c-Si, defect pair of an interstitial fluorine atom and zinc on a lattice site, charge +1, spin 1, about Cs symmetry, nucleus: Si with 4 Si at 2.34 to 2.36 Å, 6.81 Å from the atom with the most spin, mean of 2 alike by DD-PBE0 on HSE06 geometries (remark: the ground state is unsure; not fully relaxed; sensitive to the k-mesh; the isotropic part lacks core polarization) -> isotropic hyperfine constant a(²⁹Si) -5.39 MHz, axial component b of the ²⁹Si hyperfine tensor (A∥ = a + 2b) -2.54 MHz
amorphous HfO2 with 6.7 OH/nm², dimethylbis(methylcyclopentadienyl)hafnium adsorbed on a full inhibitor layer of aniline (bound by aniline + OH* → C6H6N* + H2O; 4.2 per nm²), surface cell area 1.19 nm² by ωB97M-V//r2SCAN+rVV10 (remark: not checked against measurements; crowded by its periodic images; one patch of a glass that a learned potential made) -> E_ads of the molecule (negative = bound) -0.87 eV